Simulation summary

VLiTe2 (P6_3/mmc), +2% equibiaxial strain in (0001), other strain components zero by HSE06 -> calculated band gap 0.45 eV
IrClBr3 (Cc) by HSE06+D3(BJ) (remark: doubtful) -> calculated band gap 0.51 eV
ScAlN2 (P3m1), at 10 GPa by GLLB-SC -> calculated band gap 3.68 eV
Ga2AlSb3 (I-4m2), +3.6% uniaxial strain along [100], other dimensions held by SCAN0 -> calculated band gap 1.20 eV